Computed values

## In at a Σ = 13 (431)[-111] symmetric tilt GB in body-centred cubic Mo, preferred segregation site, areal solute density 1/1.01 nm⁻²
DFT (r2SCAN) results
shortest In-Mo distance from the solute: 2.79 Å
Bader charge of the In solute: 0.04 e
Voronoi volume of the In solute: 18.9 Å³

## interfacial In in the Mo(110)/Si3N4(0001) coincidence interface (beta polymorph of Si3N4), site of lowest segregation energy, one solute atom per 1.05 nm², near-coincidence match of 15:2 surface cells, in-plane rotation 19.5°, misfit accommodated by straining Si3N4 3.6% and 1.5%
DFT (r2SCAN) results
remark: an idealized interface, with no sites tried inside the Si3N4
shortest In-Mo distance from the solute: 2.73 Å
shortest In-N distance from the solute: 2.84 Å
shortest In-Si distance from the solute: 3.15 Å
Bader charge of the In solute: 0.18 e
Hirshfeld magnetic moment of the In solute: 0.00 μB
Voronoi volume of the In solute: 18.5 Å³